First-principles data

Ga3MgSc5 (P6_3/mcm); DFT (r2SCAN); enthalpy of formation -0.54 eV atom⁻¹
ZnAgPS4 (Pna2_1); DFT (r2SCAN); enthalpy of formation -0.47 eV atom⁻¹